When Ta4Ag3Al4C2 [P-3m1] is calculated with r2SCAN, the bulk modulus is 153 GPa.